Calculated properties

| Formula | Symmetry | Case | Functional | Remark | Activation energy for Zr-vacancy-mediated diffusion at equilibrium under Zr-rich conditions, referenced to the most stable site [eV] | Q (V_Zr mechanism, equilibrium, B-rich, from the most stable site) [eV] |
|---|---|---|---|---|---|---|
| hexagonal zirconium diboride | P6/mmm, No. 191 | Bi solute, rich limits set by the pure elements or spontaneous vacancies, ignoring other compounds | r2SCAN | this method missed its lab check; may not be converged with the cell's size; this route is in doubt | 10.06 | 6.77 |